Computed values

Calculations on InBP$_{2}$ (P3m1) (lattice parameters set to GaBP$_{2}$ values) with GGA-PBE yield a density of states within about 0.2 eV of the Fermi level of 0.147 states/eV per atom.